compound & symmetry & method & remark & electronic DOS in a window of about ±0.4 eV centered on the Fermi energy [states/eV per atom] \\
\hline
Pb$_2$CdSnTe$_4$ & P4/mmm, no. 123 & rMS-RPBEl & doubtful & 0.168 \\